DFT results

gaseous TaEtCl2, name: dichloro(ethyl)tantalum / ωB97X-D3(BJ) (remark: a ground state's spin is unsure) / distance from central Ta to ligand C: 2.137 angstrom / distance from central Ta to ligand Cl: 2.292 angstrom / smallest angle between Ta–C and Ta–Cl bonds at the same Ta atom: 105 ° / maximum C-Ta-Cl angle: 112 ° / ∠Cl–Ta–Cl: 142 °